Calculated properties

Ba4SiSb4 (space group P42/nmc) by r²SCAN+rVV10 -> calculated band gap 0.23 eV
Ba8Sb5Cl (space group #82) by DFT-HSE06 -> calculated band gap 1.43 eV
Rb4Cu3Cl10 (space group #139) by DFT-HSE06 -> calculated band gap 0.00 eV
GeAsTe3 (space group #162) by GW (G0W0@r²SCAN) -> calculated band gap 0.69 eV
Al3CrO6 (space group Pc) by GW (G0W0@r²SCAN) -> calculated band gap 5.05 eV
Er(SeO3)F (space group #14) by DFT-HSE06 (remark: 4f levels left out) -> calculated band gap 5.86 eV
HfFeSi (space group #189) by DFT-r2SCAN -> calculated band gap 0.00 eV
Mg2RuH4 (space group Cmcm) by DFT-HSE06 -> calculated band gap 1.63 eV
Tl2AgCuCl4 (space group #121) by r²SCAN+rVV10 -> calculated band gap 1.15 eV
Ba2SnSbO6 (space group #225) by DFT-r2SCAN -> calculated band gap 0.00 eV
CuAuF5 (space group P-1) by DFT-HSE06 -> calculated band gap 3.18 eV
MnGeO (space group #31) by DFT-HSE06 -> calculated band gap 0.00 eV
Mn5OF11 (space group #1) by DFT-HSE06 -> calculated band gap 1.46 eV
C5H3AgN6 (space group P21/c) by DFT-HSE06 -> calculated band gap 2.56 eV
Li4PuO5 (space group #87) by DFT-HSE06 -> calculated band gap 2.81 eV
Mn2Fe4Ge2C (space group #69) by DFT-HSE06 -> calculated band gap 0.00 eV
YNb2Co9 (space group #166) by DFT-r2SCAN -> calculated band gap 0.00 eV
La4Co3FeO12 (space group #2) by DFT-HSE06 -> calculated band gap 2.33 eV
Na2TlHgCl6 (space group #146) by DFT-HSE06 -> calculated band gap 0.27 eV
Ba(PF6)Cl (space group #160) by DFT-r2SCAN -> calculated band gap 6.22 eV
C8H8N2O2 (space group P-1) by DFT-HSE06 -> calculated band gap 3.86 eV
orthorhombic La2CoO4 by DFT-HSE06 -> calculated band gap 3.31 eV
Na2Mn(AsO4)(CO3) (space group #11) by DFT-HSE06 -> calculated band gap 2.31 eV
MnP2O6 (space group #15) by DFT-HSE06 -> calculated band gap 5.74 eV
SrBiCoRuO6 (space group Pc) by DFT-HSE06 -> calculated band gap 1.96 eV
C16H14N2S3 (space group #2) by r²SCAN+rVV10 -> calculated band gap 3.50 eV
GdS2Br2 (space group P-1) by DFT-HSE06 -> calculated band gap 2.42 eV
BaNi2Rh (space group #166) by DFT-r2SCAN -> calculated band gap 0.00 eV
Sr2N2Cl (space group C2/c) by DFT-HSE06 -> calculated band gap 1.00 eV
Ni2MnSi (space group I-4m2) by DFT-r2SCAN -> calculated band gap 0.00 eV
Sb16Se3 (space group R-3m) by DFT-HSE06 -> calculated band gap 0.00 eV
TbYCu2O4 (space group P-3m1) by DFT-HSE06 (remark: 4f levels left out) -> calculated band gap 3.93 eV